KSnHI2 (P21/m), in the KSnFI2 lattice; HSE06; calculated band gap Eg: 3.00 eV